Calculated properties

MgPb2SnTe4 (C2/m) by DFT (PBEsol) => K_0 46 GPa
LaPdAgGa2 (I-4m2) by SevenNet-l3i5 (machine-learned potential) => K_0 81 GPa
In4LaY (F-43m) by HSE03 => K_0 61 GPa
Mg5Co (P4/mmm) by HSE06 hybrid DFT => K_0 49 GPa
YAlF6 (Fm-3m) by SevenNet-0 (machine-learned potential) => K_0 94 GPa
BaCaHg2Al2 (P-3m1) by BEEF-vdW => K_0 38 GPa
Cd5S2SeTe2 (I-4m2) by PET-OMat-S+D3(BJ) (machine-learned potential) => K_0 49 GPa
ZnNi2AuN (P4/mmm) by PET-OMat-S (machine-learned potential) => K_0 165 GPa